Calculated properties

| Compound | Symmetry | Case | Theory | Remark | Energetically favoured charge state throughout the gap [e] |
|---|---|---|---|---|---|
| diamond cubic Si | Fd-3m | Al on Si's site next to C on Si's site | HSE | shallow levels aren't counted | -1 |
| wurtzite gallium nitride | - | Ga-site Sn adjacent to Ga-site Al | HSE | shallow levels aren't counted | 1 |